Computed values

Q: What does DFT-r2SCAN give for Dy₄CoAl in No. 216?
A: The incompressibility is 63 GPa.

Task: estimate the r²SCAN+rVV10 result for GeTe2 in I-42d.
Answer: incompressibility 16 GPa

Task: estimate the r²SCAN+rVV10 result for Hg₂CdS₃ in No. 9.
Answer: incompressibility 62 GPa

Task: estimate the DFT-r2SCAN result for FeCoB2 in Pmn21.
Answer: incompressibility 263 GPa

Q: What does r²SCAN+rVV10 give for Cu2Ga2Te3S in C2?
A: The incompressibility is 64 GPa.

Task: estimate the DFT-r2SCAN result for Mn2CoSi in I-4m2.
Answer: incompressibility 148 GPa

Task: estimate the DFT-r2SCAN result for SrMg₂Ga₂N₄ in No. 8.
Answer: incompressibility 129 GPa

Q: What does DFT-r2SCAN give for Ca₂MnTaO₆ in No. 11?
A: The incompressibility is 160 GPa.

Q: What does DFT-r2SCAN give for LuSc₃Mn₄Si₄ in No. 6?
A: The incompressibility is 90 GPa.

Task: estimate the DFT-r2SCAN result for Ce3As2N2 in C2/m.
Answer: incompressibility 92 GPa

Task: estimate the r²SCAN+U result for K₂Cu₃Ge₅O₁₄ in No. 2.
Answer: incompressibility 62 GPa

Q: What does DFT-r2SCAN give for EuAuGa in No. 62?
A: The incompressibility is 66 GPa.